Calculated properties

HSE gives Sr2LaTaO6 (space group C2/m) (-3% biaxial strain in the (001) plane, other dimensions held) an average distance from each atom to its closest neighbor of 2.108 Å, a min. La–1NN distance of 2.324 Å and a maximum distance from La to its first-shell neighbors of 2.358 Å.

GGA-PBEsol predicts that Hf2FeIr3 (space group Cmmm) (+1.5% uniaxial strain along [001], other dimensions held) has an average distance from each atom to its closest neighbor of 2.713 Å, a min. Ir–1NN distance of 2.676 Å and a maximum distance from Ir to its first-shell neighbors of 2.951 Å.